DFT results

Task: estimate the ensemble Monte Carlo (on r²SCAN's valleys corrected by HSE06) result for ZnGaAlAs2Se (P3m1) (bands: hse06, direction: fastest, kelvin: 300, field: 100, length: 50).
Answer: maximum drift velocity of electrons 2.05 10⁷ cm/s, field at which electrons reach 90% of their maximum velocity 10 kV/cm, field at the electrons' peak velocity 15 kV/cm, fall of the electrons' velocity between the field of its maximum and twice that field 28 %, drift velocity of electrons at 100 kV/cm 0.93 10⁷ cm/s and mean energy of electrons at 100 kV/cm 0.751 eV